Simulation summary

DFT-PBEsol gives a neutral O interstitial in Cr2Se3 (R-3) (30-atom cell) a net magnetic moment of the simulation cell (spin only) of 0.041 μB and a maximum spin magnetic moment on a single atom of 2.649 μB. rVV10 gives the point defect W_Nb in VNbS4 (P-6m2) (substitution level 1/4) a DOS within ~0.4 eV of E_F of 0.512 states/eV per atom, a spin polarization P close to the Fermi level of -17.98 %, a net magnetic moment of the simulation cell (spin only) of 3.787 μB and a maximum spin magnetic moment on a single atom of 0.892 μB. DFT-PBEsol gives the ZrTa4C5(100) surface (C2/m) (film thickness 9.1 Å) a theoretical band gap of 0.0 eV. DFT-PBEsol predicts that a neutral O vacancy (next to 4 Mg and 2 Mn) in LiMg6MnO8 (P4/mmm) (32-atom cell, from the pure elements) has a formation energy E_f of 5.0 eV.